r2SCAN+rVV10 run on zirconium nickel silicide (Zr₃Ni₂Si₄) [C2/m, no. 12] finished: heat of formation = -0.90 eV atom⁻¹
RPA@r2SCAN run on ordered Ta₀.₇₅Nb₀.₂₅B [Pm-3m, no. 221] finished: heat of formation = -0.67 eV atom⁻¹
PET-OMat-S (machine-learned potential) run on Ag₆Ni₂RhAu₃ intermetallic [Cmmm, no. 65] finished: heat of formation = 0.12 eV atom⁻¹
DFT (r2SCAN) run on Ba₃CaMg₄P₄H₄ [I4mm, no. 107] finished: heat of formation = -0.94 eV atom⁻¹
DFT (r2SCAN) run on Ti₂Ru₃Ga intermetallic [P-3m1, no. 164] finished: heat of formation = -0.76 eV atom⁻¹
DFT (r2SCAN) run on ordered GeSe₀.₅Te₀.₅ [R3m, no. 160] finished: heat of formation = -0.09 eV atom⁻¹
hybrid DFT (HSE06) run on potassium zinc antimonide (K₄ZnSb₂) [R-3m, no. 166] finished: heat of formation = -0.50 eV atom⁻¹
DFT (r2SCAN) run on TiMnFePt intermetallic [F-43m, no. 216] (remark: doubtful: it includes the strain energy of another functional's geometry) finished: heat of formation = -0.44 eV atom⁻¹